Calculations on LaAu$_2$Cu$_2$ [I4/mmm, #139] with r2SCAN yield a density of 11.08 g/cm³, a mean distance to the nearest neighbour of 2.701 Å, a lattice constant a of 4.092 Å, a lattice constant c of 11.82 Å and a mean distance from the Cu site to its 8 nearest neighbours of 2.734 Å.
With HSE06+D3, we obtain for C$_{26}$H$_{16}$Te$_2$ [P2$_1$/c, #14] a density of 1.963 g/cm³, a mean distance to the nearest neighbour of 1.199 Å, a lattice constant a of 7.256 Å, a lattice constant b of 9.653 Å, a lattice constant c of 14.19 Å and a β of the conventional cell of 96.31 °.